Calculated properties

optB88-vdW//rev-vdW-DF2 run on splitting of surface-bound H2O into surface-bound OH and one hydrogen adatom on rhodium (111) precovered with methylcyclopentadienyl at an areal density of 1.9 nm⁻², 1.57 nm² cell (remark: not checked against measurements) finished: ΔE_rxn (species adsorbed separately) = -0.04 eV